Simulation summary

Calculations on CaY3Pt4 (Pm) with r2SCAN yield an interband ε2 (0.5 eV) of 41, an interband ε2 (0.75 eV) of 34, an interband ε2 (1 eV) of 34, an interband ε2 (1.25 eV) of 27, an interband ε2 (1.5 eV) of 16 and an interband ε2 (2 eV) of 15.

With r2SCAN, we obtain for purple plague (AuAl2) (Fm-3m) a plasma frequency of 7.77 eV, a rms Fermi velocity of 11.9 ×10⁵ m/s and a resistivity times mean free path of 10.1 ×10⁻¹⁶ Ω m².

Calculations on Sc4IrPt2Zn (R-3m) with r2SCAN yield a bulk modulus of 136 GPa.

With r2SCAN, we obtain for CaMnCoGe2 (I-4m2) a magnetic moment of 0.46 μB/atom.

With r2SCAN, we obtain for NaMgHSe (R-3m) a volume of 20.7 Å³/atom.

With r2SCAN, we obtain for YSc2N (R-3m) a bulk modulus of 77 GPa.

Calculations on Ni3Rh3Se8 (R-3m) with r2SCAN yield an electrons per atom (filled shells, Ni 3d) of 8.7, a band centre from the Fermi level (filled shells, Ni 3d) of -2.09 eV, an electrons per atom (filled shells, Rh 4d) of 8.0, a band centre from the Fermi level (filled shells, Rh 4d) of -2.87 eV, an electrons per atom (filled shells, Se 4p) of 4.4 and a band centre from the Fermi level (filled shells, Se 4p) of -4.06 eV.

Calculations on Y3Pd3Al2 (P63/mcm) with r2SCAN yield a mean Bader basin volume (Y) of 17.8 Å³, a mean Bader basin volume (Pd) of 27.0 Å³ and a mean Bader basin volume (Al) of 13.9 Å³.

With r2SCAN, we obtain for MoPt3 (P4/mmm) a states at the Fermi level per eV per atom of its element (Mo 4d) of 0.92 and a states at the Fermi level per eV per atom of its element (Pt 5d) of 0.59.

With r2SCAN, we obtain for Fe3Ni6Zn (P21/m) a mean Bader basin volume (Fe) of 10.5 Å³, a mean Bader basin volume (Ni) of 11.5 Å³ and a mean Bader basin volume (Zn) of 11.0 Å³.

With r2SCAN+rVV10, we obtain for NiPtSe4 (P2/m) a magnetic moment of 0.04 μB/atom.

Calculations on Mg3PtN (Pm-3m) with r2SCAN yield a states at the Fermi level of 0.32 per eV per atom.